ωB97M-V//ωB97X-D3(BJ) gives the gas-phase dissociative ionization e⁻ + B(OEt)2 → B(OEt) + OEt⁺ (rearranged) + 2 e⁻ (remark: not checked against measurements) a thermochemical reaction threshold ΔE(0 K) of 9.68 eV. ωB97M-V//ωB97X-D3(BJ) gives dissociative electron capture by gaseous WCl4(NH2) to give WCl3(NH2)⁻ and atomic chlorine (remark: not checked against measurements) a thermochemical reaction threshold ΔE(0 K) of 1.24 eV. ωB97M-V//ωB97X-D3(BJ) gives dissociative ionization of gaseous ZnH(CF3) to ZnH⁺ + CF3 + 2e⁻ by electron impact (remark: not checked against measurements) a thermochemical reaction threshold ΔE(0 K) of 11.04 eV. B2GP-PLYP-D3(BJ)//ωB97X-D3(BJ) gives the gas-phase DEA reaction NbBr4 + e⁻ → NbBr3 + Br⁻ (remark: not checked against measurements) a thermochemical reaction threshold ΔE(0 K) of 0.43 eV. CCSD(T)//ωB97X-D3(BJ) gives the gas-phase dissociative ionization e⁻ + BH2(SiH3) → BH(SiH3) + H⁺ + 2 e⁻ (remark: not checked against measurements) a thermochemical reaction threshold ΔE(0 K) of 17.89 eV. PBE0-D3(BJ)//ωB97X-D3(BJ) gives the gas-phase DEA reaction CHI3 + e⁻ → CI3 + H⁻ (remark: not checked against measurements) a thermochemical reaction threshold ΔE(0 K) of 3.11 eV. ωB97M-V//ωB97X-D3(BJ) gives dissociative ionization of gaseous W(CO)3(PH3) to W(CO)3⁺ + PH3 + 2e⁻ by electron impact (remark: not checked against measurements; far from the other functionals) a thermochemical reaction threshold ΔE(0 K) of 9.28 eV. CCSD(T)//ωB97X-D3(BJ) predicts that the gas-phase dissociative ionization e⁻ + SnHEt2 → SnHEt⁺ + C2H5 + 2 e⁻ (remark: not checked against measurements) has a thermochemical reaction threshold ΔE(0 K) of 9.50 eV.